{"compound": "added nitrogen atom in amorphous Ta4N5", "system": "averaged over cells, excluding ZPE", "method": "RPBE on rescaled r2SCAN geometries", "remark": "not checked against measurements; an unconverged hop may be higher; exchange with the host's own atoms wasn't searched, and may be easier; for H in metallic glasses such barriers are mostly above the measured ones; a learned potential made the glass", "activation energy of permeation (per atom, from N2 gas) [eV]": 2.24}
{"compound": "Si(111), with one H on each top Si atom", "system": "etch step (*Si)3SiCl + H2O(g) → (*Si)2SiCl(OH) + *SiH (H2O breaking the Si-Si back bond), 1.15 nm² cell", "method": "HSE06-D3(BJ)//r2SCAN+rVV10", "remark": "r2SCAN+rVV10 missed its lab check on barriers", "activation barrier (from the adsorbed state) [eV]": 2.13, "transition-state energy (relative to the separated reactants) [eV]": 1.97, "reverse barrier [eV]": 1.75}
{"compound": "pseudomorphic platinum on rhodium (110)", "system": "3 ML", "method": "r2SCAN+rVV10", "remark": "the slab's magnetism may be an artefact", "work function [eV]": 5.54, "shortest distance from the first layer to substrate Rh [Å]": 2.71, "Bader charge per atom of the first layer [e]": -0.12, "magnitude of the top layer's Hirshfeld spin moment per atom [μB]": 0.02, "top layer's d-band centre relative to the Fermi level [eV]": -2.27}
{"compound": "gas-phase dissociative ionization e⁻ + SnMe3(OPh) → SnMe2(OPh)⁺ (rearranged) + CH3 + 2 e⁻", "method": "B2GP-PLYP-D3(BJ)//ωB97X-D3(BJ)", "remark": "not checked against measurements", "thermochemical threshold energy at 0 K [eV]": 9.39}
{"compound": "dissociation step *CCHCH(C)O → *CCHO + *CHC on the (211) facet of Ir", "method": "harmonic transition-state theory on optB88-vdW//rev-vdW-DF2", "remark": "the same calculation in rev-vdW-DF2 missed its lab check on barriers", "log10 of the forward rate constant in s⁻¹ (200 °C)": 7.6, "log10 of the forward rate constant in s⁻¹ (300 °C)": 8.7, "log10 of the forward rate constant in s⁻¹ (400 °C)": 9.5, "log10 of the backward rate constant in s⁻¹ (300 °C, per site at unit coverages)": -1.5}
{"compound": "gaseous AsCl2(SMe)", "system": "name: dichloro(methanethiolato)arsine", "method": "binary-encounter-Bethe (BEB) theory on Hartree-Fock orbitals with an ωB97M-V threshold", "remark": "not checked against measurements", "peak total electron-impact ionization cross section [Å²]": 15.9, "electron energy at the peak of the ionization cross section [eV]": 67}
{"compound": "amorphous Al2O3 with 7.2 F per nm²", "system": "reaction Al* + 3 F* + 2 HBr(g) → Al vacancy + AlFBr2(g) + 2 HF(g) at a top Al atom (originally bonded to 2 O and 2 F), 1.11 nm² cell", "method": "RPBE//r2SCAN+rVV10", "remark": "r2SCAN+rVV10 missed its lab check on which materials etch; one patch of a glass that a learned potential made; the surface is metastable, as it has a lower form", "overall reaction energy per atom removed [eV]": 2.14}
{"compound": "substitutional C at the Si site near the interface between SiO2 and the polar faces of 4H-SiC", "system": "interface 1: SiO2 on the (0001) Si-polar face of 4H-SiC, site 3.2 Å into the 4H-SiC, 4 C neighbours", "method": "r2SCAN", "remark": "one site in one model; the same calculation in HSE06 missed its lab check", "effective correlation energy U (charge 0) [eV]": 3.28}
{"compound": "dissociation of adsorbed Ru(CH2C(CH)CH2)(CO)3 into adsorbed Ru(CO)3 and adsorbed CH2C(CH)CH2 on Ru(10-11)", "method": "r2SCAN+rVV10//rev-vdW-DF2", "remark": "this method puts whole depositions too far uphill; a ligand is bound by another atom than usual", "reaction energy (each species adsorbed separately) [eV]": -0.02}
{"compound": "aqueous [CoF2(OH)(H2O)3] complex", "system": "octahedral, spin multiplicity 1", "method": "B3LYP-D4/C-PCM with no outer waters", "remark": "a closed shell was kept, though an open one is lower", "bond length from Co to F [Å]": 1.850, "bond length from Co to hydroxide [Å]": 1.844, "shortest bond length from Co to water [Å]": 1.940, "longest bond length from Co to water [Å]": 2.004}
{"compound": "gas-phase reaction Zr(OH)2 → Zr(OH) + OH", "method": "a collision-limit estimate on r2SCAN-D4//PBE0-D3(BJ)", "remark": "not checked against measurements; a ground state's spin is unsure", "log10 of an upper bound on the high-pressure rate constant in s⁻¹ (200 °C)": -41.9, "log10 of an upper bound on the high-pressure rate constant in s⁻¹ (300 °C)": -31.5, "log10 of an upper bound on the high-pressure rate constant in s⁻¹ (400 °C)": -24.3}
{"compound": "the reaction MoO2F2* → MoO2F* + F* on Mo(110) precovered with 23.2 B per nm²", "system": "1.12 nm² cell", "method": "r2SCAN+rVV10//rev-vdW-DF2", "remark": "the same calculation in rev-vdW-DF2 missed its lab check on clean surfaces' barriers; it binds differently on the clean surface", "energy of the transition state less that on the clean surface, both relative to the gas [eV]": 3.88}
{"compound": "gaseous CrBr3", "system": "name: chromium tribromide", "method": "B2GP-PLYP-D3(BJ)//ωB97X-D3(BJ)", "remark": "not checked against measurements", "vertical ionization energy [eV]": 10.48, "vertical electron affinity [eV]": 3.18, "adiabatic electron affinity [eV]": 3.82}
{"compound": "Mo in place of one Ti atom 2.2 Å below the TiN(100) surface", "method": "RPBE on rescaled rev-vdW-DF2 geometries", "remark": "the same calculation in rev-vdW-DF2 missed its lab check on pure metals", "substitution energy (Mo taken from solid Mo, Ti returned to solid Ti) [eV]": 2.78, "segregation energy (from the like site 4.2 Å deep, negative if this site is favored) [eV]": -0.28}
{"compound": "HBr adsorbed at the bare (001) face of β-Mo2N", "system": "coverage 0.69 × 10¹⁴ cm⁻², molecular state", "method": "vdW-DF2", "remark": "the same calculation in r2SCAN+rVV10 missed its lab check; the surface is metastable, as it has a lower form; at best metastable, as a reacted form is lower in r2SCAN+rVV10", "adsorption energy (negative if bound) [eV]": -0.36}
{"compound": "a Si dangling bond (backed by three Si) near the interface of HfO2/SiO2 on Si(001) (model 2)", "system": "0.6 Å into the Si from interface 1, the upper (001) face of Si against SiO2, total charge 0, reaction: Si• + H2 → Si-H + H", "method": "HISS", "remark": "one path at one site in one model; the products have a lower arrangement; the same calculation in HSE06 missed its lab check", "reverse barrier [eV]": 0.07, "reaction energy (final less initial state) [eV]": 1.04}